First-principles data

crystal & space group & system & method & calculated lowest direct bandgap [eV] & lab value \\
\hline
zinc-blende InSb & F$\bar{4}$3m, no. 216 & on the r2SCAN+rVV10 structure & r2SCAN0 & 1.13 & band gap 0.18 eV (cubic, 300 K) \\
CsYHgSe$_{3}$ & Cmcm, no. 63 & - & hybrid DFT (HSE06) & 2.33 & band gap 2.54 eV (orthorhombic, single crystal, (001) face, measured on (001) crystal face) \\